First-principles data

ZrSi2 (space group Cmcm), interstitial C, most stable site, C next to 3 Si and 2 Zr
functional: r²SCAN
C LVM energy (lowest of 3 modes, fixed host): 72 meV
ħω_2 of C in the frozen host (ω_1 ≤ ω_2 ≤ ω_3): 80 meV
highest vibrational mode energy ħω of C (host atoms fixed): 90 meV